Simulation summary

We ran PBEsol on Cd2HgSeTe2 [C2] and found that its formation energy per atom is -0.29 eV per atom.
We ran r2SCAN+SOC on TaZr2C2 [C2/c] and found that its formation energy per atom is -0.86 eV per atom.
We ran r²SCAN on Al5CoTaTi [P4/mmm] (remark: not the ground state) and found that its formation energy per atom is -0.27 eV per atom.
We ran HSE06 on RbCsCd2As2 [P-3m1] and found that its formation energy per atom is -0.47 eV per atom.